Simulation summary

ordered SrPd2Sn1.5Si0.5 (P-4m2, no. 115) by r2SCAN => density of states at the Fermi energy 0.45 per eV per atom
C11H12N2S (P-1, no. 2) by r²SCAN+rVV10 => energy spacing of the two uppermost valence bands 0.01 eV
LaGe3 (Cmcm, no. 63) by r2SCAN => density of states at the Fermi energy 0.33 per eV per atom
Ga4GeSb2Se (I-42m, no. 121) by r²SCAN+rVV10 => hull distance 27 meV/atom, energy of cohesion 3.31 eV per atom, calculated density 5.39 g/cm3, formation energy E_f calculated with spin–orbit coupling (SOC) -0.245 eV per atom